First-principles data

| compound | case | functional | Bader effective charge of Cd, positive for electron loss [e] | Hirshfeld atomic spin moment, Cd [μB] | M_tot [μB] | d_min(Cd–Se) [Å] |
|---|---|---|---|---|---|---|
| one Cd atom on free-standing monolayer 1H-WSe2 with two neighbouring Se vacancies in the upper face | where it lands from below | r²SCAN+rVV10 | 0.07 | 0.00 | 0.0 | 3.50 |